DFT results

compound, symmetry, system, method, remark, "b(⁹¹Zr) (axial hf coupling, A∥ = a + 2b) [MHz]"
HfZrO4, Pc, "Sr_{Hf}-Sr_{Hf}, polar orthorhombic phase, Hf and Zr in alternate (001) planes, charge -1, spin 1/2, about C1 symmetry, nucleus: Zr with 7 O at 2.03 to 2.38 Å, 2.11 Å from the atom with the most spin", r2SCAN on HSE06 geometries, this charge is never the stable one; the isotropic part lacks core polarization; in a test radical the isotropic part was over 25% off the all-electron value, 0.69